* In3AuAs2Te2 (P-4m2): r²SCAN average volume per atom 30.9 A^3/atom
* Ag8BC3 (Pm-3m): GGA-PBEsol formation energy from the elements 1.29 eV per atom
* Nb3W2C5 (P-6m2), on the lattice of W2Mo3C5: r2SCAN+rVV10 density of states within about 0.2 eV of the Fermi energy 0.455 states/eV per atom
* NbTa3Li4O12 (Im-3m): GGA-PBEsol (remark: doubtful) electron effective mass m* 0.40 mₑ
* Mg7CaSeSTe6 (Pm): DD-RSH-CAM calculated energy band gap 3.67 eV
* NiCu2Ir2 (R-3m): r²SCAN lattice parameter along the a axis 2.650 Å, c 31.28 Å, D_calc 14.93 g cm⁻³, mean distance to the closest neighbouring atom 2.545 Å
* InScB2N4 (I-42m), on the lattice of InGaB2N4: DFT-LDA calculated minimum direct band gap 2.260 eV
* ScYLa2O6 (P-6m2): r²SCAN total (electronic + ionic) dielectric constant 19.9
* Sn2BaTl2Te4 (C2/m): optB88-vdW average volume per atom 37.7 A^3/atom
* SnMgPb2Te4 (R-3m): GGA-PBEsol (remark: without LO-TO splitting) highest Γ-point phonon frequency 197 cm⁻¹
* RhNi3 (I4/mmm), on the lattice of CoNi3: r²SCAN (remark: without LO-TO splitting) highest Γ-point phonon frequency 324 cm⁻¹
* Mn3Nb2Sc (P4/mmm), at 4 GPa: GGA-PBEsol (remark: without LO-TO splitting) highest Γ-point phonon frequency 284 cm⁻¹
* Ga2CdSiO6 (P-3m1): r2SCAN+D3(BJ) formation energy from the elements -1.86 eV per atom
* SnSi2 (I4_1/amd), -0.8% biaxial strain in the (110) plane: GGA-PBEsol average volume per atom 24.1 A^3/atom
* B2 RuTi (Pm-3m), -1.5% uniaxial strain along [111]: SevenNet-l3i5 (machine-learned potential) (remark: without LO-TO splitting) highest Γ-point phonon frequency 172 cm⁻¹
* ordered In0.25Al0.75Sb (I-42m): r²SCAN lattice parameter along the a axis 6.268 Å, c 12.53 Å, D_calc 4.609 g cm⁻³, mean distance to the closest neighbouring atom 2.692 Å, average distance from Al to its 4 nearest neighbors 2.680 Å
* Be2SrP2 (I4/mmm): HSE average volume per atom 16.7 A^3/atom
* GaV4CdC2 (P-6m2): PET-OMAD-S (machine-learned potential) frequency of the lowest Γ-point optical mode (negative values denote imaginary frequencies) 71.26 cm⁻¹
* AlInAu2Te4 (I-4): r²SCAN formation energy from the elements -0.32 eV per atom
* PbSrTeO6 (P312): GGA-PBEsol formation energy from the elements -1.56 eV per atom
* AlCuCo (I4mm), -1.2% uniaxial strain along [110]: HSE calculated energy band gap 0.00 eV
* CdMgK2Sb2 (P-4m2): GW (G₀W₀@r2SCAN) calculated energy band gap 1.29 eV
* ZrCuPdAl (F-43m), on the lattice of ZrIrPdAl: HSE density of states within about 0.2 eV of the Fermi energy 0.282 states/eV per atom, mean Fermi speed 5.538 10⁵ m/s
* NiPdNbTa (P4mm): AM05 density of states within about 0.2 eV of the Fermi energy 0.632 states/eV per atom, mean Fermi speed 3.775 10⁵ m/s